MgNaBr3 [P-6c2] | r2SCAN with spin–orbit coupling | SOC-corrected r2SCAN band gap 4.85 eV
CeS2Cl5 [P1] | r2SCAN+rVV10 | total magnetic moment per atom 0.1 Bohr magnetons per atom
CuPSe2 [Pnma] | r2SCAN | R at λ = 450 nm 29 % | R at λ = 550 nm 29 % | R at λ = 633 nm 33 % | R at λ = 650 nm 33 %
RbY2InS4 [P-6m2] | r2SCAN+rVV10 | ΔEf -1.9 eV per atom